DFT results

| Formula | Symmetry | System | Functional | Remark | E$_{f}$ [eV] |
|---|---|---|---|---|---|
| In$_{4}$Ga$_{2}$AlP$_{7}$ | Cm | neutral aluminum on the phosphorus site (site 3 of 7), 42-atom cell, μ$_{i}$ = μ$_{i}$(pure element) | r²SCAN+rVV10 | - | 3.14 |
| Sc$_{2}$IrInO$_{8}$ | Cmmm | neutral scandium vacancy, 24-atom cell, μ$_{i}$ = μ$_{i}$(pure element) | LDA | doubtful: it includes the strain energy of another functional's geometry | 13.49 |
| AgAuS | P2$_{1}$/m | neutral gold vacancy, 36-atom cell, μ$_{i}$ = μ$_{i}$(pure element) | HSE06+D3(BJ) | doubtful: it includes the strain energy of another functional's geometry | 1.46 |
| TiNiGe | P31m | neutral Ge vacancy (next to 6 Ni and 3 Ti), 27-atom cell, from the pure elements | PBEsol | - | 2.45 |
| Cs$_{4}$Au$_{2}$AsSb | Amm2 | neutral arsenic on the antimony site, 32-atom cell, μ$_{i}$ = μ$_{i}$(pure element) | TM | doubtful: it includes the strain energy of another functional's geometry | 0.18 |
| FeCo14Ge | P4/mmm | neutral O interstitial, 32-atom cell, from the pure elements | OFR2 | doubtful: it includes the strain energy of another functional's geometry | 0.38 |
| Pb$_{4}$S$_{3}$Se | P2/m | neutral sulfur vacancy (site 1 of 3), 32-atom cell, μ$_{i}$ = μ$_{i}$(pure element) | HSE06 | doubtful: it includes the strain energy of another functional's geometry | 2.15 |
| Y$_{4}$Sn$_{3}$ | I$\bar{4}$3d | neutral yttrium vacancy, Y-rich environment, 28 atoms per supercell | PET-OMat-S (machine-learned potential) | - | 2.76 |
| SrAlNbO$_{5}$ | C2/c | neutral aluminum vacancy, 32-atom cell, μ$_{i}$ = μ$_{i}$(pure element) | r²SCAN+D3(BJ)-ATM | - | 12.71 |
| Hf3NbC4 | Cmmm | neutral C vacancy (next to 5 Hf and 1 Nb), 32-atom cell, from the pure elements | r²SCAN+SOC | doubtful: it includes the strain energy of another functional's geometry | 1.51 |
| CsAgBr2Cl | I4/mmm | neutral Ag vacancy (next to 4 Br and 2 Cl), 30-atom cell, from the pure elements | LDA | doubtful | 1.34 |
| In$_{8}$PAs$_{6}$Sb | Cm | neutral arsenic vacancy (site 4 of 6), 32-atom cell, μ$_{i}$ = μ$_{i}$(pure element) | PBEsol | doubtful | 2.04 |
| CuSO3 | C2/m | neutral Cu interstitial, 30-atom cell, from the pure elements | rVV10 | - | 0.65 |
| Cu2In2SiS6 | Cc | neutral Cu vacancy (site 2 of 2), 44-atom cell, from the pure elements | r2SCAN | - | 0.85 |
| V$_{3}$Mo$_{3}$Sn$_{2}$ | R32 | neutral molybdenum on the tin site, 32-atom cell, μ$_{i}$ = μ$_{i}$(pure element) | PET-OMat-S (machine-learned potential) | - | 0.51 |
| La3Sb2S | P-3m1 | neutral S vacancy, 24-atom cell, from the pure elements | PBEsol | - | 4.93 |
| KAlS$_{2}$ | C2 | neutral potassium vacancy, 32-atom cell, μ$_{i}$ = μ$_{i}$(pure element) | rMS-RPBEl | doubtful: it includes the strain energy of another functional's geometry | 3.61 |
| PdPtSb$_{2}$ | P$\bar{3}$m1 | neutral hydrogen interstitial, 36-atom cell, μ$_{i}$ = μ$_{i}$(pure element) | r2SCAN | - | 1.10 |
| Pd$_{8}$InAl$_{2}$ | P$\bar{1}$ | neutral palladium vacancy (next to 3 Al, 1 In and 9 Pd), 33-atom cell, μ$_{i}$ = μ$_{i}$(pure element) | r2SCAN | - | 1.43 |
| Ti4Zn | I4/mmm | neutral Ti vacancy (next to 12 Ti), 25-atom cell, Ti-rich | r²SCAN+D3(BJ) | - | 2.59 |
| Hf$_{4}$SnC$_{2}$Bi | P$\bar{6}$m2 | neutral bismuth on the tin site, 32-atom cell, μ$_{i}$ = μ$_{i}$(pure element) | MACE-MPA-0 (machine-learned potential) | - | 0.69 |
| α-Gd$_{2}$NCl$_{3}$ | - | neutral nitrogen vacancy, 24-atom cell, μ$_{i}$ = μ$_{i}$(pure element) | SevenNet-l3i5 (machine-learned potential) | - | 4.55 |
| In6P3AsSb2 | Pm | neutral As-on-In antisite (site 4 of 6), 24-atom cell, from the pure elements | MACE-MPA-0+D3(BJ) (machine-learned potential) | - | 1.29 |
| ZrPd$_{2}$ | I4/mmm | neutral zirconium vacancy, Pd-rich environment, 27 atoms per supercell | r2SCAN | doubtful: it includes the strain energy of another functional's geometry | 1.60 |